Computed values

Electrons in CaAgBi [P6$_3$/mmc] was studied in r2SCAN + SOC (remark: The undoped crystal's own electrons and holes change the coefficient by 10 μV/K or more up to 10²⁰ per cm³ at 300 K, up to 10²¹ at 600 K and up to 10²¹ at 900 K, and the second set's often at heavier doping and lower temperature too. Those values hang on the overlap, and on giving electrons and holes the same relaxation time. r2SCAN can close a real gap. HSE06 gives these bands no gap), where its absolute Seebeck coefficient S(T = 900 K) at doping level N = 1e+18 cm⁻³ equals -72 μV/K, its absolute Seebeck coefficient S(T = 900 K) at doping level N = 1e+19 cm⁻³ equals -73 μV/K, its absolute Seebeck coefficient S(T = 900 K) at doping level N = 1e+20 cm⁻³ equals -81 μV/K and its absolute Seebeck coefficient S(T = 900 K) at doping level N = 1e+21 cm⁻³ equals -79 μV/K. Within r2SCAN + SOC, electrons in Ba$_3$HfF$_{10}$ [Cmcm] (remark: The electrons are so heavy that they may hop rather than move in bands, which the calculation assumes) is found to have an absolute Seebeck coefficient S(T = 900 K) at doping level N = 1e+18 cm⁻³ of -755 μV/K, an absolute Seebeck coefficient S(T = 900 K) at doping level N = 1e+19 cm⁻³ of -556 μV/K, an absolute Seebeck coefficient S(T = 900 K) at doping level N = 1e+20 cm⁻³ of -357 μV/K and an absolute Seebeck coefficient S(T = 900 K) at doping level N = 1e+21 cm⁻³ of -152 μV/K. Within r2SCAN + SOC, holes in NaCuZrS3 [Cmcm] (remark: The undoped crystal's own electrons and holes change the coefficient by 10 μV/K or more up to 10¹⁸ per cm³ at 600 K and up to 10¹⁹ at 900 K, and the second set's often at heavier doping and lower temperature too. Those values hang on the gap, and on giving electrons and holes the same relaxation time. r2SCAN usually makes a gap too narrow. HSE06 gives these bands a gap of 1.40 eV) is found to have an absolute Seebeck coefficient S(T = 900 K) at doping level N = 1e+18 cm⁻³ of 130 μV/K, an absolute Seebeck coefficient S(T = 900 K) at doping level N = 1e+19 cm⁻³ of 415 μV/K, an absolute Seebeck coefficient S(T = 900 K) at doping level N = 1e+20 cm⁻³ of 263 μV/K and an absolute Seebeck coefficient S(T = 900 K) at doping level N = 1e+21 cm⁻³ of 98 μV/K. Electrons in zinc-blende BeSe [F-43m] was studied in r2SCAN + SOC, where its absolute Seebeck coefficient S(T = 900 K) at doping level N = 1e+18 cm⁻³ equals -612 μV/K, its absolute Seebeck coefficient S(T = 900 K) at doping level N = 1e+19 cm⁻³ equals -415 μV/K, its absolute Seebeck coefficient S(T = 900 K) at doping level N = 1e+20 cm⁻³ equals -224 μV/K and its absolute Seebeck coefficient S(T = 900 K) at doping level N = 1e+21 cm⁻³ equals -77 μV/K. Electrons in BaAuAs [P6$_3$/mmc] was studied in r2SCAN + SOC (remark: The undoped crystal's own electrons and holes change the coefficient by 10 μV/K or more up to 10²⁰ per cm³ at 300 K, up to 10²⁰ at 600 K and up to 10²⁰ at 900 K, and the second set's often at heavier doping and lower temperature too. Those values, of which some even have their sign reversed, hang on the overlap, and on giving electrons and holes the same relaxation time. r2SCAN can close a real gap), where its absolute Seebeck coefficient S(T = 900 K) at doping level N = 1e+18 cm⁻³ equals -25 μV/K, its absolute Seebeck coefficient S(T = 900 K) at doping level N = 1e+19 cm⁻³ equals -28 μV/K, its absolute Seebeck coefficient S(T = 900 K) at doping level N = 1e+20 cm⁻³ equals -56 μV/K and its absolute Seebeck coefficient S(T = 900 K) at doping level N = 1e+21 cm⁻³ equals -71 μV/K. Within HSE06 + SOC, holes in Hf$_2$Pt$_2$AlSb [I$\bar{4}$2d] is found to have an absolute Seebeck coefficient S(T = 900 K) at doping level N = 1e+18 cm⁻³ of 684 μV/K, an absolute Seebeck coefficient S(T = 900 K) at doping level N = 1e+19 cm⁻³ of 508 μV/K, an absolute Seebeck coefficient S(T = 900 K) at doping level N = 1e+20 cm⁻³ of 312 μV/K and an absolute Seebeck coefficient S(T = 900 K) at doping level N = 1e+21 cm⁻³ of 129 μV/K. Electrons in KHgF3 [Pm-3m] was studied in r2SCAN + SOC (remark: The undoped crystal's own electrons and holes change the coefficient by 10 μV/K or more up to 10¹⁸ per cm³ at 900 K, and the second set's often at heavier doping and lower temperature too. Those values hang on the gap, and on giving electrons and holes the same relaxation time. r2SCAN usually makes a gap too narrow. HSE06 gives these bands a gap of 2.16 eV), where its absolute Seebeck coefficient S(T = 900 K) at doping level N = 1e+18 cm⁻³ equals -435 μV/K, its absolute Seebeck coefficient S(T = 900 K) at doping level N = 1e+19 cm⁻³ equals -316 μV/K and its absolute Seebeck coefficient S(T = 900 K) at doping level N = 1e+20 cm⁻³ equals -138 μV/K. Within r2SCAN + SOC, holes in CaCrO$_4$ [Cmcm] is found to have an absolute Seebeck coefficient S(T = 900 K) at doping level N = 1e+18 cm⁻³ of 810 μV/K, an absolute Seebeck coefficient S(T = 900 K) at doping level N = 1e+19 cm⁻³ of 612 μV/K, an absolute Seebeck coefficient S(T = 900 K) at doping level N = 1e+20 cm⁻³ of 413 μV/K and an absolute Seebeck coefficient S(T = 900 K) at doping level N = 1e+21 cm⁻³ of 217 μV/K. Within r2SCAN + SOC, electrons in As$_2$TeSe$_2$ [R$\bar{3}$m] (remark: The undoped crystal's own electrons and holes change the coefficient by 10 μV/K or more up to 10¹⁹ per cm³ at 600 K and up to 10¹⁹ at 900 K, and the second set's often at heavier doping and lower temperature too. Those values hang on the gap, and on giving electrons and holes the same relaxation time. r2SCAN usually makes a gap too narrow. HSE06 gives these bands a gap of 0.52 eV) is found to have an absolute Seebeck coefficient S(T = 900 K) at doping level N = 1e+18 cm⁻³ of -117 μV/K, an absolute Seebeck coefficient S(T = 900 K) at doping level N = 1e+19 cm⁻³ of -174 μV/K, an absolute Seebeck coefficient S(T = 900 K) at doping level N = 1e+20 cm⁻³ of -213 μV/K and an absolute Seebeck coefficient S(T = 900 K) at doping level N = 1e+21 cm⁻³ of -106 μV/K. Electrons in Li$_4$Ca$_2$MgSi$_2$N$_6$ [C2/m] was studied in r2SCAN + SOC, where its absolute Seebeck coefficient S(T = 900 K) at doping level N = 1e+18 cm⁻³ equals -707 μV/K, its absolute Seebeck coefficient S(T = 900 K) at doping level N = 1e+19 cm⁻³ equals -509 μV/K, its absolute Seebeck coefficient S(T = 900 K) at doping level N = 1e+20 cm⁻³ equals -317 μV/K and its absolute Seebeck coefficient S(T = 900 K) at doping level N = 1e+21 cm⁻³ equals -158 μV/K. Electrons in CuAsS$_2$ [Pnma] was studied in r2SCAN + SOC (remark: The undoped crystal's own electrons and holes change the coefficient by 10 μV/K or more up to 10¹⁹ per cm³ at 600 K and up to 10²⁰ at 900 K, and the second set's often at heavier doping and lower temperature too. Those values hang on the gap, and on giving electrons and holes the same relaxation time. r2SCAN usually makes a gap too narrow. HSE06 gives these bands a gap of 1.15 eV), where its absolute Seebeck coefficient S(T = 900 K) at doping level N = 1e+18 cm⁻³ equals -220 μV/K, its absolute Seebeck coefficient S(T = 900 K) at doping level N = 1e+19 cm⁻³ equals -270 μV/K, its absolute Seebeck coefficient S(T = 900 K) at doping level N = 1e+20 cm⁻³ equals -274 μV/K and its absolute Seebeck coefficient S(T = 900 K) at doping level N = 1e+21 cm⁻³ equals -80 μV/K. Holes in ZrSnTe$_4$ [Cmc2$_1$] was studied in r2SCAN + SOC (remark: The undoped crystal's own electrons and holes change the coefficient by 10 μV/K or more up to 10¹⁹ per cm³ at 600 K and up to 10²⁰ at 900 K, and the second set's often at heavier doping and lower temperature too. Those values hang on the gap, and on giving electrons and holes the same relaxation time. r2SCAN usually makes a gap too narrow. HSE06 gives these bands a gap of 0.50 eV), where its absolute Seebeck coefficient S(T = 900 K) at doping level N = 1e+18 cm⁻³ equals 32 μV/K, its absolute Seebeck coefficient S(T = 900 K) at doping level N = 1e+19 cm⁻³ equals 97 μV/K, its absolute Seebeck coefficient S(T = 900 K) at doping level N = 1e+20 cm⁻³ equals 163 μV/K and its absolute Seebeck coefficient S(T = 900 K) at doping level N = 1e+21 cm⁻³ equals 73 μV/K. Within r2SCAN + SOC, holes in Ba$_2$CaB$_6$O$_{12}$ [R$\bar{3}$] is found to have an absolute Seebeck coefficient S(T = 900 K) at doping level N = 1e+18 cm⁻³ of 789 μV/K, an absolute Seebeck coefficient S(T = 900 K) at doping level N = 1e+19 cm⁻³ of 590 μV/K, an absolute Seebeck coefficient S(T = 900 K) at doping level N = 1e+20 cm⁻³ of 391 μV/K and an absolute Seebeck coefficient S(T = 900 K) at doping level N = 1e+21 cm⁻³ of 189 μV/K. Holes in Sr$_2$Sb$_2$O$_7$ weberite was studied in r2SCAN + SOC, where its absolute Seebeck coefficient S(T = 900 K) at doping level N = 1e+18 cm⁻³ equals 777 μV/K, its absolute Seebeck coefficient S(T = 900 K) at doping level N = 1e+19 cm⁻³ equals 578 μV/K, its absolute Seebeck coefficient S(T = 900 K) at doping level N = 1e+20 cm⁻³ equals 380 μV/K and its absolute Seebeck coefficient S(T = 900 K) at doping level N = 1e+21 cm⁻³ equals 185 μV/K. Within r2SCAN + SOC, electrons in PbSe$_3$ [P2$_1$/m] (remark: The undoped crystal's own electrons and holes change the coefficient by 10 μV/K or more up to 10¹⁸ per cm³ at 300 K, up to 10¹⁹ at 600 K and up to 10²⁰ at 900 K, and the second set's often at heavier doping and lower temperature too. Those values, of which some even have their sign reversed, hang on the gap, and on giving electrons and holes the same relaxation time. r2SCAN usually makes a gap too narrow. HSE06 gives these bands a gap of 0.39 eV) is found to have an absolute Seebeck coefficient S(T = 900 K) at doping level N = 1e+18 cm⁻³ of 90 μV/K, an absolute Seebeck coefficient S(T = 900 K) at doping level N = 1e+19 cm⁻³ of 51 μV/K, an absolute Seebeck coefficient S(T = 900 K) at doping level N = 1e+20 cm⁻³ of -159 μV/K and an absolute Seebeck coefficient S(T = 900 K) at doping level N = 1e+21 cm⁻³ of -114 μV/K. Within HSE06 + SOC, electrons in Ca$_2$Mg$_2$As$_2$O [I4/mmm] is found to have an absolute Seebeck coefficient S(T = 900 K) at doping level N = 1e+18 cm⁻³ of -498 μV/K, an absolute Seebeck coefficient S(T = 900 K) at doping level N = 1e+19 cm⁻³ of -303 μV/K and an absolute Seebeck coefficient S(T = 900 K) at doping level N = 1e+20 cm⁻³ of -130 μV/K.